Calculated properties

## amorphous In-Ga-Zn oxide (In:Ga:Zn = 3:1:1), O atom (bonded to 2 In and 1 Ga; 3.00 Å from the defect) at an O vacancy (charge +2; the missing O was bonded to 3 In; nearest metals In at 2.6 Å, In at 2.6 Å, In at 2.7 Å, In at 3.1 Å and In at 3.5 Å)
HSE06 on r2SCAN geometries results
remark: such values missed their lab check; a learned potential made the glass
¹⁷O NMR quadrupolar coupling parameter C_Q: 5.02 MHz

## a-In–Ga–Zn–O with cation ratio In:Ga:Zn = 2:1:2, O atom (bonded to 2 In and 1 Ga; to 2 In, 1 Ga and 1 Zn without the defect; 2.71 Å from the defect) at an O vacancy holding one H (charge -1; as H on metal; the missing O was bonded to 3 In and 1 Ga; nearest metals Ga at 1.6 Å, In at 2.2 Å, In at 2.4 Å, In at 2.5 Å and Ga at 3.4 Å)
r²SCAN results
remark: not checked against measurements; a learned potential made the glass; it may ionize in a larger cell; metals trap two of the electrons, and in HSE06 such forms are almost never as stable as charge +1; includes a lasting rearrangement of the glass; without the cell's charged background, about 0.2 eV higher per unit of positive charge; with the core hole its sign may differ
initial-state O 1s core-level shift (CLS) from the mean O binding energy in the defect-free film: -0.05 eV
change in the atom's initial-state O 1s binding energy on introducing the defect: -0.05 eV

## Mo(NH)F2* dissociation to MoNF2* and H* on the Mo/N termination of β-Mo2N(001)
harmonic transition-state theory on r2SCAN+rVV10//rev-vdW-DF2 results
remark: the same calculation in rev-vdW-DF2 missed its lab check on barriers; the barrier may be too low, as DFT didn't follow the whole path
200 °C forward rate constant, log10(k/s⁻¹): 2.5
300 °C forward rate constant, log10(k/s⁻¹): 4.3
400 °C forward rate constant, log10(k/s⁻¹): 5.5
log10 kb (s⁻¹ per site, unit coverages) at 300 °C: 4.2

## a free-standing (111) film of 8 cation layers cut from polar orthorhombic (Pca21) ZrO2, polar axis c, with 1 × (F⁻ added on the positive face and O replaced by F on the negative face) per 46 Å² cell
one-shot HSE06 on r2SCAN+rVV10 orbitals and geometries results
remark: not checked against measurements; the k-mesh can miss a band edge
bulk-referenced electron affinity (positive polarization face): 2.55 eV
bulk-based EA of the negatively polarized surface: 2.26 eV

## a-In–Ga–Zn–O with cation ratio In:Ga:Zn = 10:1:1, O atom (bonded to 4 In; 3.16 Å from the defect) at an O vacancy holding two H (charge +2; as one H on metal and a hydroxyl; the missing O was bonded to 3 In and 1 Zn; nearest metals In at 1.9 Å, In at 2.3 Å, Zn at 2.6 Å, In at 2.8 Å and In at 3.4 Å)
HSE06 on r2SCAN geometries results
remark: such values missed their lab check; a learned potential made the glass
¹⁷O NMR quadrupolar coupling parameter C_Q: -1.33 MHz

## wurtzite Al0.67Sc0.33N with 12.5% Be on the cation sublattice compensated by V_N on 4.17% of N sites, stress-free, one quasi-random Al26Sc16Be6N46 cell
r²SCAN results
remark: not checked against measurements
a: 3.274 angstrom
c: 4.875 angstrom

## amorphous In-Ga-O with In:Ga = 1:5, O atom (bonded to 3 Ga; 3.75 Å from the defect) at interstitial H (charge -1; as H on metal; nearest metals Ga at 1.5 Å, Ga at 2.5 Å, In at 2.5 Å, Ga at 3.0 Å and Ga at 3.2 Å)
LAK on r2SCAN geometries results
remark: such values missed their lab check; a learned potential made the glass; usually not the lowest form at this charge; includes a lasting rearrangement of the glass; the sign means little, as η is near 1
¹⁷O NMR quadrupolar coupling parameter C_Q: -3.60 MHz

## gas-phase reaction MoO2Br2 + cyclo[OSiH2OSiH2OSiH2OSiH2] → MoO2(OSiH2OSiH2OSiH2OSiH2Br)Br, second reactant: a molecular model of a siloxane ring of four Si; surface modeled: silica
ωB97M-V//ωB97X-D3(BJ) results
remark: not checked against measurements
H(TS) − H(separated reactants) at 298 K on the singlet (S = 0) surface: 85.4 kJ/mol

## Al(CH3)F2(ads) on Al3Ta(110) with Al termination
optB88-vdW//rev-vdW-DF2 results
remark: the same calculation in rev-vdW-DF2 missed its lab check on binding energies
harmonic Gibbs free energy of adsorption at 10 Pa and 200 °C: -0.79 eV
harmonic Gibbs free energy of adsorption at 10 Pa and 300 °C: -0.52 eV
harmonic Gibbs free energy of adsorption at 10 Pa and 400 °C: -0.26 eV

## amorphous In-Ga-Zn oxide (In:Ga:Zn = 2:2:1), Zn atom (neighbours O at 1.90, 2.02, 2.07 and 2.11 Å; nearest metal In at 3.07 Å; 3.83 Å from the defect) at interstitial H (charge +1; as a hydroxyl; nearest metals Ga at 2.2 Å, Ga at 2.5 Å, Ga at 2.7 Å, In at 2.8 Å and Ga at 3.3 Å)
LAK ΔSCF on r2SCAN geometries results
remark: not checked against measurements; a learned potential made the glass; without the cell's charged background, about 0.2 eV higher per unit of positive charge
core-electron binding energy shift ΔCEBE of Zn 2p from the Zn mean in the defect-free film: 0.08 eV

## gas-phase reaction HfCp2Cl2 + Si(O)(OSiH3)2 → Hf(OSiCl(OSiH3)2)Cp2Cl, second reactant: a molecular model of a silanone, which is an Si=O; surface modeled: silica
ωB97X-D3(BJ) results
entropy change of the reaction at 298 K and 1 bar: -198.4 J/(mol K)
ZPE correction to ΔH_rxn: 5.9 kJ/mol

## homogeneous gas-phase silylation step SiCl4 + SiH4 → SiH3SiCl3 + HCl
transition-state theory with Eckart tunneling on CCSD(T)//ωB97X-D3(BJ) results
remark: not checked against measurements
log10 of the bimolecular rate constant in cm³/(molecule·s) at 100 °C (high-pressure limit): -51.6
log10 of the bimolecular rate constant in cm³/(molecule·s) at 200 °C (high-pressure limit): -43.3
log10 of the bimolecular rate constant in cm³/(molecule·s) at 300 °C (high-pressure limit): -37.8
log10 of the bimolecular rate constant in cm³/(molecule·s) at 400 °C (high-pressure limit): -34.0